Simulation summary

crystal  symmetry  system  theory  result
Mn2Ni4GaAl  P4/mmm  -  DFT-r2SCAN  ωp 6.39 eV; rms electron group velocity at EF 7.03 ×10⁵ m/s; product of resistivity and mean free path 9.40 ×10⁻¹⁶ Ω m²; minimum plasma frequency 5.83 eV; largest principal value of ωp 7.37 eV; ρλ product along the best axis 6.09 ×10⁻¹⁶ Ω m²
C6H14ClNO  P21  -  r²SCAN+rVV10  abs(CQ) for N 1.18 MHz; highest N NQR frequency 1.16 MHz; EFG Vzz (Cl) -3.04 ×10²¹ V/m²; EFG asymmetry parameter η at the Cl site 0.08; abs(CQ) for Cl 6.00 MHz; highest Cl NQR frequency 3.00 MHz
Ti3Co4Ge4  Immm  -  DFT-r2SCAN  Fermi-level DOS projected onto Ti 3d orbitals (per eV per Ti atom) 0.65; Fermi-level DOS projected onto Co 3d orbitals (per eV per Co atom) 0.52; Fermi-level DOS projected onto Ge 4s orbitals (per eV per Ge atom) 0.009; Fermi-level DOS projected onto Ge 4p orbitals (per eV per Ge atom) 0.12
Na3Rh3GeO8  R-3m  -  DFT-r2SCAN  volume 11.3 Å^3/atom
Na2HgSe2  I4/mmm  -  r²SCAN+rVV10  shortest Hg–Se bond length 2.43 Å; shortest Na–Se bond length 2.98 Å
Zr2NiPdCu2Al2  P-4m2  -  DFT-r2SCAN  Cu 3d electron count per atom (filled states) 9.7; centre of gravity of the occupied Cu 3d states with respect to the Fermi energy -3.41 eV; Al 3p electron count per atom (filled states) 2.6; centre of gravity of the occupied Al 3p states with respect to the Fermi energy -3.02 eV
HfRuIr2  P4/mmm  193Ir Mössbauer spectrum  DFT-r2SCAN  Ir Mössbauer isomer shift with respect to iridium metal 0.88 mm/s
MgPd3As  C2/m  -  DFT-r2SCAN  abs(CQ) for As 13.6 MHz; highest As NQR frequency 6.84 MHz
LaScHfIr2  I-4m2  -  DFT-r2SCAN  average QTAIM charge of La 1.51 e; average QTAIM charge of Sc 1.47 e; average QTAIM charge of Hf 1.37 e; average QTAIM charge of Ir -2.18 e
Y3ZrIr4  P4/mmm  -  DFT-r2SCAN  bulk modulus B0 151 GPa
Ca6LaZn2  C2/m  -  DFT-r2SCAN  ωp 2.14 eV; rms electron group velocity at EF 2.65 ×10⁵ m/s; product of resistivity and mean free path 30.9 ×10⁻¹⁶ Ω m²; minimum plasma frequency 1.71 eV; largest principal value of ωp 2.51 eV; ρλ product along the best axis 25.3 ×10⁻¹⁶ Ω m²
Fe5Rh6Zn  Immm  -  DFT-r2SCAN  stiffness matrix element C11 358 GPa; stiffness matrix element C12 161 GPa; stiffness matrix element C13 116 GPa; stiffness matrix element C22 309 GPa; stiffness matrix element C23 164 GPa; stiffness matrix element C33 356 GPa
W3Mo5  Cmmm  -  DFT-r2SCAN  average QTAIM charge of W -0.11 e; average QTAIM charge of Mo 0.06 e
Ir3Cu  R-3m  -  DFT-r2SCAN  EFG Vzz (Cu) -1.76 ×10²¹ V/m²; EFG asymmetry parameter η at the Cu site 0.00; abs(CQ) for Cu 9.38 MHz; highest Cu NQR frequency 4.69 MHz
Mg3V4(PO4)6  P-1  -  r²SCAN+U  magnetic moment per atom 0.00 μ_B/atom
NaBiSn2S4  Fmm2  -  DFT-r2SCAN  density of electronic states at εF 0.017 per eV per atom